DFT results

When an O atom (bonded to 1 In, 1 Ga and 2 Zn; 3.75 Å from the defect) at interstitial H (charge -1; as H on metal; nearest metals Zn at 1.6 Å, Zn at 1.8 Å, In at 2.6 Å, Ga at 3.1 Å and Ga at 3.4 Å) in a-InGaZnO (In:Ga:Zn = 2:3:1) is calculated with LAK on r2SCAN geometries (remark: such values missed their lab check; a learned potential made the glass; usually not the lowest form at this charge; includes a lasting rearrangement of the glass), the ¹⁷O quadrupolar coupling constant C_Q is -2.87 MHz.
When an O atom (bonded to 1 Ga and 2 Zn; 3.18 Å from the defect) at interstitial H (charge -1; as H on metal; nearest metals Zn at 1.6 Å, Zn at 2.0 Å, Zn at 2.7 Å, Zn at 2.9 Å and Zn at 3.0 Å) in amorphous Ga-Zn-O with Ga:Zn = 1:2 is calculated with DFT-r2SCAN (remark: such values missed their lab check; a learned potential made the glass; usually not the lowest form at this charge; includes a lasting rearrangement of the glass), the ¹⁷O quadrupolar coupling constant C_Q is 4.16 MHz and the quadrupolar asymmetry parameter η$_{Q}$ is 0.17.
When an O atom (bonded to 2 In and 2 Ga; 3.54 Å from the defect) at an O vacancy holding two H (charge 0; as two H on metals; the missing O was bonded to 1 In and 2 Ga; nearest metals Ga at 2.1 Å, In at 2.1 Å, Ga at 2.4 Å, Ga at 3.2 Å and In at 3.7 Å) in a-InGaZnO (In:Ga:Zn = 3:2:1) is calculated with LAK on r2SCAN geometries (remark: such values missed their lab check; a learned potential made the glass), the ¹⁷O quadrupolar coupling constant C_Q is 3.08 MHz.
When an O atom (bonded to 1 Ga and 2 Zn; 3.95 Å from the defect) at an O vacancy (charge 0; the missing O was bonded to 3 Ga; nearest metals Ga at 1.6 Å, Ga at 1.7 Å, Ga at 2.4 Å, Zn at 3.0 Å and Zn at 3.4 Å) in amorphous Ga-Zn-O with Ga:Zn = 1:1 is calculated with LAK on r2SCAN geometries (remark: such values missed their lab check; a learned potential made the glass), the ¹⁷O quadrupolar coupling constant C_Q is 4.39 MHz.
We ran LAK on r2SCAN geometries on an O atom (bonded to 1 In and 3 Zn; 2.95 Å from the defect) at an O vacancy holding one H (charge -1; as H on metal; the missing O was bonded to 1 In, 1 Ga and 2 Zn; nearest metals Ga at 1.5 Å, Zn at 1.9 Å, In at 2.0 Å, Zn at 2.7 Å and Zn at 2.8 Å) in a-InGaZnO (In:Ga:Zn = 5:1:6) (remark: such values missed their lab check; a learned potential made the glass; it may ionize in a larger cell; metals trap two of the electrons, and in HSE06 such forms are almost never as stable as charge +1) and found that its ¹⁷O quadrupolar coupling constant C_Q is -0.70 MHz.
We ran DFT-r2SCAN on an O atom (bonded to 3 Ga; 2.79 Å from the defect) at an O vacancy (charge 0; the missing O was bonded to 3 Ga and 1 Zn; nearest metals Ga at 1.4 Å, Ga at 1.8 Å, Zn at 2.6 Å, Ga at 2.8 Å and Ga at 3.5 Å) in amorphous Ga-Zn-O with Ga:Zn = 5:1 (remark: such values missed their lab check; a learned potential made the glass; includes a lasting rearrangement of the glass) and found that its ¹⁷O quadrupolar coupling constant C_Q is 6.17 MHz and its quadrupolar asymmetry parameter η$_{Q}$ is 0.54.
When an O atom (bonded to 1 In and 3 Zn; 3.77 Å from the defect) at two interstitial H from a split H2 (charge 0; as one H on metal and a hydroxyl; the metals nearest to either H are Zn at 1.6 Å, Zn at 1.7 Å, Zn at 2.5 Å, Zn at 2.5 Å and In at 2.7 Å) in amorphous In-Zn oxide (In:Zn = 1:3) is calculated with DFT-r2SCAN (remark: such values missed their lab check; a learned potential made the glass; includes a lasting rearrangement of the glass), the ¹⁷O quadrupolar coupling constant C_Q is 5.40 MHz and the quadrupolar asymmetry parameter η$_{Q}$ is 0.74.
When an O atom (bonded to 1 In and 3 Ga; to 1 In and 2 Ga without the defect; 3.92 Å from the defect) at an O vacancy (charge +2; the missing O was bonded to 3 Ga; nearest metals Ga at 1.9 Å, Ga at 2.2 Å, Ga at 2.8 Å, Ga at 3.0 Å and Ga at 3.3 Å) in amorphous In-Ga-O with In:Ga = 1:5 is calculated with LAK on r2SCAN geometries (remark: such values missed their lab check; a learned potential made the glass; includes a lasting rearrangement of the glass), the ¹⁷O quadrupolar coupling constant C_Q is -2.03 MHz.
We ran DFT-r2SCAN on an O atom (bonded to 2 Ga and 2 Zn; 3.58 Å from the defect) at interstitial H (charge +1; as a hydroxyl; nearest metals Zn at 2.4 Å, Ga at 2.4 Å, Zn at 2.6 Å, In at 2.7 Å and Ga at 2.8 Å) in a-InGaZnO (In:Ga:Zn = 1:1:4) (remark: such values missed their lab check; a learned potential made the glass; includes a lasting rearrangement of the glass) and found that its ¹⁷O quadrupolar coupling constant C_Q is 1.85 MHz and its quadrupolar asymmetry parameter η$_{Q}$ is 0.70.
When an O atom (of a hydroxyl; neighbours In at 2.22 Å (which has 5 O), Ga at 2.22 Å (6 O), In at 2.43 Å (6 O); H at 0.971 Å; 0.97 Å from the defect) at interstitial H (charge +1; as a hydroxyl; nearest metals In at 2.6 Å, Ga at 2.6 Å, In at 2.7 Å, In at 2.8 Å and In at 3.5 Å) in amorphous In-Ga oxide (In:Ga = 2:1) is calculated with HSE06 on r2SCAN geometries (remark: such values missed their lab check; a learned potential made the glass), the ¹⁷O quadrupolar coupling constant C_Q is -6.21 MHz and the quadrupolar asymmetry parameter η$_{Q}$ is 0.55.
We ran LAK on r2SCAN geometries on an O atom (bonded to 1 In, 2 Ga and 1 Zn; 2.85 Å from the defect) at an O vacancy holding one H (charge +1; as H on metal; the missing O was bonded to 1 In, 1 Ga and 1 Zn; nearest metals Zn at 2.0 Å, Ga at 2.0 Å, In at 2.9 Å, Ga at 3.1 Å and Ga at 3.2 Å) in a-InGaZnO (In:Ga:Zn = 1:2:1) (remark: such values missed their lab check; a learned potential made the glass) and found that its ¹⁷O quadrupolar coupling constant C_Q is 2.40 MHz.
We ran HSE06 on r2SCAN geometries on an O atom (bonded to 1 In, 1 Ga and 1 Zn; to 2 In, 1 Ga and 1 Zn without the defect; 2.38 Å from the defect) at an O vacancy (charge +2; the missing O was bonded to 2 In and 1 Zn; nearest metals In at 2.3 Å, Zn at 2.6 Å, Zn at 2.8 Å, In at 2.9 Å and Zn at 3.2 Å) in amorphous In-Ga-Zn oxide (In:Ga:Zn = 2:1:2) (remark: such values missed their lab check; a learned potential made the glass) and found that its ¹⁷O quadrupolar coupling constant C_Q is 4.60 MHz.
We ran DFT-r2SCAN on an O atom (bonded to 2 In and 2 Zn; 3.13 Å from the defect) at interstitial H (charge -1; as H on metal; nearest metals Zn at 1.7 Å, In at 1.9 Å, Zn at 2.9 Å, Zn at 3.3 Å and Zn at 3.4 Å) in amorphous In-Zn-O with In:Zn = 1:1 (remark: such values missed their lab check; a learned potential made the glass; usually not the lowest form at this charge; includes a lasting rearrangement of the glass) and found that its ¹⁷O quadrupolar coupling constant C_Q is -2.47 MHz and its quadrupolar asymmetry parameter η$_{Q}$ is 0.35.
We ran LAK on r2SCAN geometries on an O atom (bonded to 2 Ga and 1 Zn; 2.81 Å from the defect) at an O vacancy (charge +2; the missing O was bonded to 3 Ga and 1 Zn; nearest metals Ga at 2.4 Å, Ga at 2.4 Å, Ga at 2.5 Å, Zn at 2.7 Å and Zn at 3.0 Å) in amorphous Ga-Zn oxide (Ga:Zn = 2:1) (remark: such values missed their lab check; a learned potential made the glass; includes a lasting rearrangement of the glass) and found that its ¹⁷O quadrupolar coupling constant C_Q is -5.22 MHz.
We ran HSE06 on r2SCAN geometries on an O atom (bonded to 2 In and 1 Ga; 3.07 Å from the defect) at an O vacancy (charge 0; the missing O was bonded to 4 In; nearest metals In at 1.8 Å, In at 1.9 Å, In at 1.9 Å, In at 3.6 Å and In at 3.7 Å) in amorphous In-Ga-Zn oxide (In:Ga:Zn = 5:1:3) (remark: such values missed their lab check; a learned potential made the glass) and found that its ¹⁷O quadrupolar coupling constant C_Q is 4.83 MHz.
We ran LAK on r2SCAN geometries on an O atom (bonded to 3 Ga; 3.65 Å from the defect) at interstitial H (charge +1; as a hydroxyl; nearest metals Ga at 2.4 Å, Ga at 2.5 Å, Ga at 2.8 Å, Ga at 3.0 Å and Ga at 3.1 Å) in a-Ga$_{2}$O$_{3}$ (remark: such values missed their lab check; a learned potential made the glass; includes a lasting rearrangement of the glass) and found that its ¹⁷O quadrupolar coupling constant C_Q is 4.79 MHz.